DFT results

formula	space group	method	calculated energy band gap [eV]	observed
CaMg15Ge16AsN31	P1	r2SCANh	3.13	-
LiCa6LaTi8O24	Pm	r2SCAN	2.82	-
Ba2Sc2O5	#7	r2SCAN	2.15	-
ZnTeO4	#14	HSE06	2.70	-
LiCu4Mg5(SO4)5F5	P-1	HSE06	4.28	-
ScPd2Al	#139	r2SCAN	0.00	-
SrCuGe	Pnma	r2SCAN	0.00	-
chalcopyrite In0.5Ga0.5As	-	HSE06	0.76	In0.5Ga0.5As (alloy, F-43m): band gap = 0.75 eV
CsAsSe2	#15	DD-r2SCANH with spin-orbit coupling	3.21	-
Mg5TeSe3S	#1	r2SCAN	3.19	-
LiAg2SbS4	I-4	HSE06	1.85	-
BaLaSiO3N	#62	HSE06	4.20	-
CoGaAl2O6	#8	HSE06	4.06	-
W2Si	#129	r2SCAN	0.00	-
BeSnF4	#146	HSE06	5.74	-
BeAs2O6	#15	HSE06	5.15	-